Simulation summary

Task: estimate the HSE06 (relaxed in HSE06) result for an intact O₂ molecule in the interstitial space of amorphous In–Ga–Zn oxide (In/Ga/Zn = 2/1/1) (remark: a learned potential made the glass; not checked against measurements, and a related check on crystals missed).
Answer: standard deviation of the defect transition level between charge states 0 and -1 across sites neighbouring voids 0.30 eV